Computed values

Task: estimate the r²SCAN result for the lanthanum platinum boride LaPt4B (P6/mmm, hexagonal).
Answer: modulus of elasticity in shear 70.3 GPa and Young's modulus of elasticity 188 GPa

Task: estimate the r²SCAN result for ZnAlPS (R3m, rhombohedral).
Answer: modulus of elasticity in shear 44 GPa and Young's modulus of elasticity 112 GPa

Task: estimate the r²SCAN result for MoZnAl2 (I4/mmm).
Answer: modulus of elasticity in shear 114 GPa and Young's modulus of elasticity 274 GPa

Q: What does r²SCAN+U give for MgFe2O(PO4)2 (Pnma, orthorhombic)?
A: The modulus of elasticity in shear is 45 GPa and the Young's modulus of elasticity is 114 GPa.

Q: What does r²SCAN+rVV10 give for the cadmium beryllium telluride Cd4BeTe5 (I-4, tetragonal)?
A: The modulus of elasticity in shear is 17 GPa and the Young's modulus of elasticity is 46 GPa.

Task: estimate the r²SCAN result for the titanium vanadium phosphide TiVP (Pnma, orthorhombic).
Answer: modulus of elasticity in shear 126 GPa and Young's modulus of elasticity 311 GPa

Task: estimate the r²SCAN result for the scandium titanium nitride ScTi2N3 (P-3m1, trigonal).
Answer: modulus of elasticity in shear 190.3 GPa and Young's modulus of elasticity 461 GPa

Task: estimate the r²SCAN result for rhombohedral Cr2Se3 (R-3).
Answer: modulus of elasticity in shear 42 GPa and Young's modulus of elasticity 104 GPa

Task: estimate the r²SCAN result for Pd3Se8 (R-3).
Answer: modulus of elasticity in shear 12 GPa and Young's modulus of elasticity 35 GPa

Task: estimate the r²SCAN result for Cr4AlGeC2 (P-6m2, hexagonal).
Answer: modulus of elasticity in shear 112 GPa and Young's modulus of elasticity 275 GPa

Q: What does GGA-PBEsol give for MnFe2B4 (Immm)?
A: The modulus of elasticity in shear is 169 GPa and the Young's modulus of elasticity is 429 GPa.

Q: What does r²SCAN give for the magnesium nickel oxide MgNi2O4 (I41/amd, tetragonal)?
A: The modulus of elasticity in shear is 63 GPa and the Young's modulus of elasticity is 170 GPa.

Q: What does r²SCAN give for the titanium gallium antimonide Ti10Ga3Sb3 (P-62m, hexagonal)?
A: The modulus of elasticity in shear is 63 GPa and the Young's modulus of elasticity is 162 GPa.

Task: estimate the r²SCAN result for YCuSeS (P3m1, trigonal).
Answer: modulus of elasticity in shear 33 GPa and Young's modulus of elasticity 85 GPa

Q: What does r²SCAN+rVV10 give for AgIn3As2Se2 (P-4m2, tetragonal)?
A: The modulus of elasticity in shear is 18 GPa and the Young's modulus of elasticity is 50 GPa.

Q: What does r²SCAN give for intermetallic Zr4Co2In4Ga (P2/m, monoclinic)?
A: The modulus of elasticity in shear is 63 GPa and the Young's modulus of elasticity is 156 GPa.